formula  case  functional  remark  electrostatic potential difference (top vacuum minus bottom vacuum) [V]
single ZrSe2 sheet placed on a single polar sheet of CuBiP2Se6  √3×√3/1×1 supercell, twist angle 30°, polar layer strained to match, its polarization pointing toward ZrSe2, which is on its Cu side  HSE06-D3(BJ) on r2SCAN+rVV10 geometries  not checked against measurements  0.207